Calculated properties

## Pd3AgCoIn [P3m1]
DFT (PBEsol) results
magnetization M: 0.34 μB/atom

## HfTi2NbN4 [P4mm], biaxially strained by -0.75% in the (100) plane
PET-MAD-S 1.6 (machine-learned potential) results
elastic strain energy: 1.391 meV per atom
average in-plane normal stress (+ tensile, − compressive): -2.912 GPa

## W3GeSi5 [Fmm2], -3% uniaxial strain along [001]
LAK results
remark: doubtful
electronic density of states near the Fermi level (within about 0.2 eV): 0.067 states/eV per atom

## Mg6S3SeTe2 [P3m1]
DFT-LDA results
volume per atom: 25.5 Å³/atom

## rock salt MgSe [Fm-3m], biaxially strained by +1.2% in the (111) plane
DFT (PBE) results
volume per atom: 21.2 Å³/atom

## InGa5P5As [P3m1], +2% [0001] uniaxial strain
revPBE results
elastic strain energy: 3.634 meV per atom
σ_uniaxial (tensile > 0): 2.564 GPa

## VO2 [Pnma]
PBE+D2 results
remark: doubtful: it includes the strain energy of another functional's geometry
ΔE relative to I4/m: -9.76 meV per atom

## VNbN2 [P-6m2], biaxially strained by +2% in the (11-20) plane
DFT (PBE) results
strain perpendicular to the (11-20) plane: -1.167 %